First-principles data

AuBeRbS2 (space group No. 67) by HSEsol -> calculated band gap E_g 1.9 eV